Computed values

1. Ta2N (space group P-31m), O trapped at a vacancy of Ta: PBEsol on rescaled r²SCAN geometries (remark: not checked against measurements) log10 of the vacancy-to-host-atom ratio at which half of the oxygen is trapped at 100 °C -21.0, log10 of the vacancy-to-host-atom ratio at which half of the oxygen is trapped at 400 °C -12.0, log10 of the vacancy-to-host-atom ratio at which half of the oxygen is trapped at 800 °C -7.8
2. P-doped silica glass (PSG, atomic P/Si = 1/8, Si$_{32}$P$_4$O$_{74}$ supercell), reaction P-O + H2O → P-OH + H-O of one molecule with one P-O bond, at one 1.57 Å bond picked as typical, with the attacked P bonded to 4 O, and the leaving O to 1 P and 1 Si at an angle of 132° to the bond: PBE0-D3(BJ) on r²SCAN+rVV10 geometries (remark: the same calculation in r2SCAN+rVV10 missed its lab check on reaction energies; the glass is a bond-switching model) E(product) − E(empty glass) − E(free molecule) 0.06 eV
3. Ir(111) with adsorbed TiCl$_4$ and no other surface species or termination layer, coverage 0.98 per nm², intact: RPA@PBEsol//r²SCAN+rVV10 (remark: not checked against measurements) ΔE$_{ads}$ (negative means binding) -2.04 eV
4. aqueous [Hf(C2H5O7P2)(OH)(H2O)3], pentagonal bipyramidal, singlet, ligand bound by 3 phosphoryl O, protonated at alcohol O and phosphoryl O; ligand, in any protonation state: 1-hydroxyethane-1,1-diphosphonate: B3LYP-D4/C-PCM with no outer waters d(O–H) of the most positively charged hydrogen 0.972 Å, zero-point energy 484.6 kJ mol⁻¹, number of atoms coordinated to Hf 7
5. asymmetric 19.1° tilt grain boundary about [0001], (2 -3 1 0)/(1 -1 0 0) in hcp Ru: r2SCAN (remark: not checked against measurements) GB energy 2.02 J/m^2
6. SrTiO$_3$–LaScO$_3$ perovskite superlattice with (110) orientation, 1 and 1 cation planes in turn, stress-free, space group P21, pseudocubic axes a ≤ b: LDA (remark: the same calculation in r2SCAN+rVV10 missed its lab check; the cell is polar, so this may be a frozen ferroelectric's response; omits the quantum motion that keeps real SrTiO3 non-polar) frequency of the soft mode polarized along a 98 1/cm, soft-mode wavenumber along b 151 1/cm, wavenumber of the soft transverse optical phonon polarised along c 143 1/cm, soft-mode fraction of the ionic dielectric tensor component ε$_{ion}$,aa 0.18, ratio of the soft-mode dielectric strength to the ionic permittivity along b 0.34, c-axis soft-mode contribution normalized to the c-axis ionic dielectric constant 0.47
7. Σ5 (210)[001] symmetric tilt grain boundary in diamond-cubic Ge: r2SCAN (remark: from thin grains and few k-points, so it can be tenths of an eV off) highest occupied level vs. bulk VBM -0.10 eV, E$_{LUL}$ − E$_{CBM}$,bulk 0.02 eV
8. SiMe3F adsorbed on TiN(111), with a full layer of NH in the places of the next N, coverage 1.08 per nm², intact: r²SCAN+rVV10 (remark: an idealized termination) minimum nonbonded H(ads)···H(surf) distance 2.10 Å
9. wurtzite aluminium nitride, N-on-Al antisite, charge +1, spin 1/2, about Cs symmetry, nucleus: Al with 4 N at 1.86 to 2.11 Å, 3.12 Å from the atom with the most spin: DD-PBE0 on HSE06 geometries spin-up minus spin-down electron count in the atom's Voronoi cell 0.017 electrons
10. the reaction CNH2* → NH2* + C* on Ni/Si-terminated NiSi(010) (axes b < a < c): harmonic transition-state theory on RPBE//rev-vdW-DF2 base-10 logarithm of the forward reaction rate constant in s⁻¹ at 200 °C 3.5, base-10 logarithm of the forward reaction rate constant in s⁻¹ at 300 °C 5.2, base-10 logarithm of the forward reaction rate constant in s⁻¹ at 400 °C 6.5, log10 of the site-normalized backward rate constant in s⁻¹ at unit coverages, 300 °C 2.5
11. transition state of the gas-phase reaction Si(CH3)3(NHSi(CH3)3) + SiH(NH2)3 → SiH(CH3)3 + Si(CH3)3(NHSi(NH2)3), singlet path; second reactant: a molecular model of a hydride on nitride; surface modeled: silicon nitride: ωB97X-D3(BJ) forming Si–N bond length 1.81 Å, MBO of the forming Si–N bond 0.82
12. cubic strontium titanium oxide (space group Pm-3m, #221), B substitutional on Sr: DD-RSH-CAM (remark: this method missed its lab check on levels) zero-phonon line energy E$_{ZPL}$ for capture of a hole by the defect with charge 0 3.81 eV, Franck–Condon relaxation energy on hole trapping by the 0 charge state 0.96 eV, ⟨ħω⟩ (h⁺ capture, initial q = 0) 94 meV, lower bound on the HR factor for hole capture at charge 0 10.2, classical hole capture barrier (q = 0) 2.14 eV, luminescence band maximum for radiative capture of a hole by the defect with charge 0 2.86 eV
13. WH$_2$Cl$_4$ → WH$_2$Cl$_3$ + Cl (gas phase): B2GP-PLYP-D3(BJ)//ωB97X-D3(BJ) (remark: not checked against measurements; a structure keeps a stray imaginary mode) bond cleavage energy at 0 K 2.81 eV
14. monoclinic hafnium dioxide, complex formed by a Mg substitutional on Hf and an O monovacancy, charge -1, spin 1/2, on the O site with 3 Hf at a mean 2.08 Å, about C1 symmetry, nucleus: Hf with 7 O at 2.05 to 2.25 Å, 3.38 Å from the atom with the most spin: DD-PBE0 on HSE06 geometries (remark: hardly checked against measurements for such a metal; the orbital term is left out, and may be large; the isotropic part lacks core polarization) A$_{iso}$(¹⁷⁷Hf) 20.4 MHz, b(¹⁷⁷Hf) in A∥ = a + 2b 0.48 MHz
15. a-InGaZnO$_4$ (cooling rate 3 K/ps), O atom (neighbours Ga at 1.88 Å (which has 4 O), Zn at 1.93 Å (4 O), Zn at 2.08 Å (4 O), Zn at 2.11 Å (4 O); 2.5 Å from the defect) at an O vacancy (charge +2; the missing O was bonded to 1 In, 1 Ga and 2 Zn; nearest metals Zn at 2.1 Å, In at 2.2 Å, Zn at 2.3 Å, Ga at 2.6 Å and Ga at 3.6 Å): r2SCAN (remark: such values missed their lab check; a learned potential made the glass; includes a lasting rearrangement of the glass; the sign means little, as η is near 1) NQCC C_Q for ¹⁷O -3.11 MHz, EFG asymmetry parameter η 0.90
16. lithium–yttrium neutral-atom pair in isolation, lowest electronic state found, relative to the separate atoms: scalar-relativistic ωB97M-V (remark: not checked against measurements) E$_{int}$ at R = 2.4 Å 0.086 eV